Relaxed structures from a DFT study of the gas-phase oxidative addition Rh(Me-amd)(CO)2 + N2H4 → Rh(Me-amd)(NH2)2(CO)2; Me-amd: N,N'-dimethylacetamidinate

They can include metastable forms and fragments. Learned potentials proposed many of the starting structures.

A free molecule (6 C, 13 H, 4 N, 2 O and 1 Rh atoms, singlet), relaxed in ωB97X-D3(BJ):
26
pbc="F F F"
Rh 1.019 0.135 -0.749
C -0.897 -2.47 -0.482
H -0.347 -2.811 0.415
H -0.509 -3.016 -1.355
H -1.958 -2.749 -0.363
N -0.73 -1.052 -0.691
C -1.316 -0.148 0.084
C -2.453 -0.416 1.023
H -2.035 -0.818 1.961
H -3.149 -1.158 0.609
H -3.003 0.506 1.252
N -0.689 1.016 -0.014
C -0.838 2.119 0.905
H -1.791 2.653 0.748
H -0.012 2.82 0.717
H -0.784 1.801 1.962
C 2.479 -0.942 -1.291
O 3.379 -1.581 -1.56
C 0.532 0.832 -2.514
O 0.207 1.27 -3.506
N 2.242 1.73 -0.386
H 2.945 1.435 0.287
H 2.78 2.004 -1.205
N 1.294 -0.48 1.172
H 1.505 0.368 1.696
H 2.127 -1.052 1.285
